When ordered Sn$_{0.75}$Ge$_{0.25}$Te [Amm2] is calculated with HSE06 hybrid DFT, the theoretical band gap is 0.00 eV.
We ran DFT-LDA on NpYSb$_2$ [P4/mmm] and found that its density of states within about 0.2 eV of the Fermi level is 2.683 states/eV per atom, its mean Fermi velocity is 0.818 10⁵ m/s, its spin polarisation near the Fermi level is 93.62 % and its largest spin moment on one atom is 3.699 μB.
When Co substituting for Rh (12-fold site) in Rh3CuGa4 [C2/m] (1 in 12) is calculated with DFT (PBEsol), the density of states within about 0.4 eV of the Fermi level is 0.342 states/eV per atom.
When the (100) surface of Ta4AlSi [I422] (6.2 Å film) is calculated with SOGGA (remark: doubtful: it includes the strain energy of another functional's geometry), the surface energy is 3.32 J/m².
We ran AM05 on a Te atom occupying a Hg lattice site in wurtzite-stannite HgCu$_2$SiS$_4$ (1 out of 4) (remark: doubtful: the moment doesn't fit the electron count, so bands are partly filled on this k-mesh) and found that its net spin moment of the cell is 1.718 μB and its largest spin moment on one atom is 0.601 μB.
We ran HLE17 on Bi$_2$SnGa$_2$ [I4/mmm] and found that its density of states within about 0.2 eV of the Fermi level is 0.467 states/eV per atom.
We ran HSE06 hybrid DFT on a neutral Cd vacancy (site 3 of 6) in Mg2Cd6S3Se5 [Cm] (32-atom cell, from the pure elements) (remark: doubtful: it includes the strain energy of another functional's geometry) and found that its formation energy is 4.90 eV.
When a (110) slab of Au$_4$TiMg [P4/mmm] (slab thickness = 7.2 Å) is calculated with r2SCAN meta-GGA, the work function is 4.44 eV.
We ran r2SCAN meta-GGA on a neutral Zr-site vacancy (12-fold site) in Zr$_3$B$_4$ [Immm] (35-atom host supercell) and found that its density of states within about 0.4 eV of the Fermi level is 0.481 states/eV per atom.
When a sheet of ordered GaSe$_{0.75}$S$_{0.25}$ [Pmc2$_1$] (1L) is calculated with HSE06+D3 (remark: doubtful), the electron affinity is 3.51 eV.
When a (110) film of InPdPtY (about 12 Å thick, with gallium in place of the outermost indium) is calculated with HSE06 hybrid DFT, the work function is 3.39 eV.
We ran DFT-LDA on CdPbBr$_2$I$_2$ [C2/m] (remark: doubtful: it includes the strain energy of another functional's geometry) and found that its formation energy is -1.00 eV per atom.
When a Fe atom occupying a Ni lattice site in NiPtRh$_2$ [P4/mmm] (1 out of 8) is calculated with DFT (PBEsol), the density of states within about 0.4 eV of the Fermi level is 1.413 states/eV per atom, the spin polarisation near the Fermi level is -12.05 %, the net spin moment of the cell is 15.22 μB and the largest spin moment on one atom is 2.983 μB.
We ran HSE06 hybrid DFT on Ba2SiSe4 [Ama2] and found that its theoretical widest gap near the Fermi level is 3.527 eV and its theoretical gap between filled and empty levels is 3.527 eV.
When the (100) surface of TiAg4 [I4/m] (12.8 Å film) is calculated with HSE06 hybrid DFT, the theoretical band gap is 0.00 eV.
We ran DFT-LDA on Au substituting for Cd in Cd2SnSe4 [I-42m] (1 in 10) and found that its net spin moment of the cell is 0.999 μB and its largest spin moment on one atom is 0.194 μB.
When a chlorine dopant on a selenium site (site 4 of 4) in Pt3TeSSe4 [P3m1, #156] (site fraction 1/16) is calculated with rVV10, the substitution energy is 0.16 eV.
We ran GAM on a (110) slab of ordered Mg$_{0.5}$Zn$_{0.5}$Se [Pna2$_1$] (slab thickness = 10.7 Å) and found that its electron affinity is 3.60 eV.
We ran r2SCAN meta-GGA on a (110) slab of NiCo$_2$Rb$_2$S$_4$ [Fmmm] (slab thickness = 9.8 Å) and found that its largest spin moment on one atom is 1.752 μB.
When ordered K$_{0.5}$Rb$_{1.5}$NaIrBr$_6$ [Cm] is calculated with DFT-LDA, the theoretical band gap is 1.59 eV.
We ran r²SCAN+rVV10 on a (0001) slab of In$_3$Zr$_3$Sc [P6$_3$/m] (slab thickness = 4.9 Å) and found that its surface energy is 1.39 J/m².
When Ga$_2$ZnSe$_2$S$_2$ [Pm] is calculated with DFT-LDA (remark: doubtful: it includes the strain energy of another functional's geometry), the energy of mixing from ZnGa2Se4 and ZnGa2S4 in the R3m structure is 8.224 meV/atom.
When a Cl atom occupying a N lattice site in Zr$_8$C$_5$N$_3$ [R$\bar{3}$m] (1 out of 6) is calculated with GAM (remark: doubtful: it includes the strain energy of another functional's geometry), the substitution energy is 2.45 eV.
When Al substituting for Pt in Ca2PtSi [R3m] (1 in 7) is calculated with DFT-LDA (remark: doubtful: it includes the strain energy of another functional's geometry), the substitution energy is 1.68 eV.